Simulation summary

When a free-standing (101) slab of polar orthorhombic (Pca21) ZrO2 with 8 cation layers (polar c axis, 1 O adsorbed as peroxide per 37 Å² cell on each surface) is calculated with r2SCAN+rVV10 (remark: not checked against measurements; includes the effect of the field from its faces' net charge; the bare film is only metastable; it may have no barrier to the lower form; only metastable), the reaction energy per O added to the bare film as a peroxide from O2 (negative if favourable) is -0.061 eV.
We ran r2SCAN on r2SCAN+rVV10 geometries on a free-standing (101) slab of polar orthorhombic (Pca21) Hf0.5Zr0.5O2 with 6 cation layers (polar c axis, layer-by-layer Hf/Zr ordering, OH⁻ and H⁺ adsorbed on the positive and negative faces respectively, each at 1 per 37 Å²) (remark: not checked against measurements; the bare film is only metastable) and found that its total-energy change per pair of compensating surface charges, relative to the bare film, with H2O consumed (negative if favored) is -2.769 eV.
When a freestanding (001)-oriented tetragonal HfO2 (P42/nmc) thin film with a thickness of 6 cation layers (indices w.r.t. 3.6×3.6×5.2 Å cell, O swapped for 2 F on both sides, 1× per side per 25 Å²) is calculated with r2SCAN+rVV10 (remark: not checked against measurements; the film left that phase as it relaxed, and what it became depends on the search; the bare film is only metastable), the energy of the exchange reaction between the bare film and HF, evolving H2O, per O replaced by 2 F (negative if exothermic) is -3.102 eV.